Calculated properties

| crystal | case | theory | remark | ⁷⁵As NQCC [MHz] | N↑ − N↓ in the atom's Voronoi cell [electrons] |
|---|---|---|---|---|---|
| gallium arsenide (GaAs) | Sn replacing As (SnAs), charge 0, spin 1/2, about C1 symmetry, nucleus: As with 4 Ga at 2.44 to 2.46 Å, 4.06 Å from the atom with the most spin | PBEsol on HSE06 geometries | probably depends on the cell's size; sensitive to the k-mesh | 11.4 | 0.037 |